PdTiF8 (space group Imm2) by r2SCAN meta-GGA => formation enthalpy -2.5 eV per atom
W3B (space group Pnma, no. 62), spin polarisation off by r2SCAN meta-GGA => formation enthalpy -0.1 eV per atom
Li3TaO4 (space group C2/c) by r2SCAN meta-GGA => formation enthalpy -2.7 eV per atom
Ba3Ti3O6(BO3)2 (space group P31m) by r2SCAN meta-GGA => formation enthalpy -3.2 eV per atom
Y6RhTe2 (space group P-62m, no. 189) by GGA-PBE => formation enthalpy -0.8 eV per atom
SbAsTeS (space group P2_1/m, no. 11) by vdW-DF-cx => formation enthalpy -0.1 eV per atom
ScCCl (space group C2/m, no. 12) by r2SCAN+rVV10 => formation enthalpy -1.4 eV per atom
MnFe2O4 (space group Imma, no. 74) by r2SCAN+U => formation enthalpy -1.7 eV per atom; vs experimental value: MnFe2O4 (cubic, Fd-3m): formation enthalpy -1228.8 kJ/mol (298 K)
Li2O2 (space group P-6m2, no. 187) by r2SCAN meta-GGA => formation enthalpy -1.5 eV per atom; vs experimental value: Li2O2 (P63/mmc): formation enthalpy -151.9 kcal/mol (298 K)
HB3O5 (space group Pca2_1, no. 29) by r2SCAN meta-GGA => formation enthalpy -2.3 eV per atom
liberite (Li2BeSiO4) by GGA-PBE => formation enthalpy -2.6 eV per atom
Li2Mg2Mn3As4 (space group I-42m, no. 121) by r2SCAN+rVV10 => formation enthalpy -0.6 eV per atom
CaCo2 (space group P63/mmc) by GGA-PBE => formation enthalpy 0.1 eV per atom
Li3MgZn4 (space group I-42d) by r2SCAN meta-GGA => formation enthalpy -0.2 eV per atom
Cs2MgSn2Sb4 (space group Ibam) by GGA-PBE => formation enthalpy -0.3 eV per atom
Co2PtO5 (space group C2/c, no. 15) by r2SCAN meta-GGA => formation enthalpy -1.0 eV per atom
CsNpO4 (space group Cmcm, no. 63) by GGA-PBE => formation enthalpy -2.5 eV per atom
Pd3Pb2As (space group Cmc2_1, no. 36) by r2SCAN meta-GGA => formation enthalpy -0.4 eV per atom
Na4CrSe2Br3 (space group R-3m, no. 166) by r2SCAN+rVV10 => formation enthalpy -1.5 eV per atom
ZnO (space group F-43m, no. 216) by r2SCANh => formation enthalpy -1.7 eV per atom; vs experimental value: ZnO (wurtzite, P63mc): formation enthalpy -83.17 kcal/mol
LiScZr2O6 (space group Pmn2_1, no. 31) by r2SCAN meta-GGA => formation enthalpy -3.5 eV per atom
RbAg5Se3 (space group P4/nbm, no. 125) by r2SCAN meta-GGA => formation enthalpy -0.4 eV per atom
KLaN2H2 (space group I4/mcm, no. 140) by HSE06 hybrid DFT => formation enthalpy -0.6 eV per atom
Na8La2O4(O2)3 (space group R3m, no. 160) by r2SCAN meta-GGA => formation enthalpy -1.8 eV per atom